First-principles data

crystal; symmetry; theory; result
Mn2Fe4GeSi; R-3m; r²SCAN; "ρ 7.73 g cm⁻³; energy relative to competing phases 110 meV per atom; crystal binding energy relative to isolated atoms 4.29 eV/atom; total density of states (TDOS) at E_F 0.53 per eV per atom"
Sc4GaS6; Cmcm; r2SCAN+rVV10; bulk modulus B_0 62 GPa